With ωB97X-D3(BJ), we obtain for the BBr2OCH3 + CH3OH → BBr(OCH3)2 + HBr protolysis transition state in the gas phase (on the S = 0 spin surface) a breaking B–Br bond length of 2.62 Å, a breaking-bond B-Br MBO of 0.43, a breaking H–O bond length of 1.09 Å, a breaking-bond H-O MBO of 0.59, an interatomic distance R(B-O) of the incipient bond of 1.49 Å and a MBO(B···O) for the bond being formed of 0.93.
Calculations on the SiHBr3 + BH3 → SiH2Br2 + BH2Br ligand-exchange transition state in the gas phase (on the S = 0 spin surface) with ωB97X-D3(BJ) yield an interatomic distance R(B-Br) of the incipient bond of 2.11 Å and a MBO(B···Br) for the bond being formed of 0.76.